Calculated properties

TM gives Ge2 Sc1 Y1 [No. 26] an electronic density of states near the Fermi level (within about 0.4 eV) of 0.494 states/eV per atom.

DFT (PBEsol) gives H$_{\mathrm{i}}^{0}$ in Cu1 Pd6 Zn2 [No. 69] (27-atom cell) an electronic density of states near the Fermi level (within about 0.4 eV) of 0.563 states/eV per atom.

AM05 predicts that Mg14ZrAl [Amm2] has an electronic density of states near the Fermi level (within about 0.4 eV) of 0.468 states/eV per atom.

optB88-vdW predicts that Ir1 O5 W1 [No. 6] has an electronic density of states near the Fermi level (within about 0.4 eV) of 0.267 states/eV per atom.

DFT (PBEsol) gives Cu$_{\mathrm{Co}}$ in Co2 Hf5 Pt1 [No. 69] (1 in 8) an electronic density of states near the Fermi level (within about 0.4 eV) of 1.040 states/eV per atom.

hybrid DFT (HSE06) gives Lu2 Pt1 [No. 62] an electronic density of states near the Fermi level (within about 0.4 eV) of 0.692 states/eV per atom.

r²SCAN+rVV10 predicts that V$_{\mathrm{Co}}^{0}$ in Co2 Cu1 Ru1 [No. 123] (32-atom cell) has an electronic density of states near the Fermi level (within about 0.4 eV) of 0.572 states/eV per atom, a spin polarisation near the Fermi level of -22.56 %, a total magnetic moment per cell of 44.24 μB and a largest on-site spin moment of 2.150 μB.

BEEF-vdW predicts that a neutral Hf vacancy in HfCo3Al2 [P-3m1] (36-atom cell) has an electronic density of states near the Fermi level (within about 0.4 eV) of 0.653 states/eV per atom, a total magnetic moment per cell of 0.002 μB and a largest on-site spin moment of 0.003 μB.

N12 gives Bi$_{\mathrm{Cu}}$ in fcc Cu (1 in 27) (remark: doubtful) an electronic density of states near the Fermi level (within about 0.4 eV) of 0.306 states/eV per atom.

DFT (r2SCAN) predicts that Ba1 Ir1 [No. 194] has an electronic density of states near the Fermi level (within about 0.4 eV) of 1.157 states/eV per atom.

r²SCAN+SOC predicts that Li$_{\mathrm{Ta}}$ in MAX-phase Ta$_{2}$GaC (1 in 16) has an electronic density of states near the Fermi level (within about 0.4 eV) of 0.301 states/eV per atom.

HSE06+D3(BJ) predicts that VSn3S3Se5 [Pm] (remark: doubtful: the run may have ended in a false, metastable or unconverged electronic or spin state) has an electronic density of states near the Fermi level (within about 0.4 eV) of 0.140 states/eV per atom, a spin polarisation near the Fermi level of 64.82 % and a largest on-site spin moment of 1.511 μB.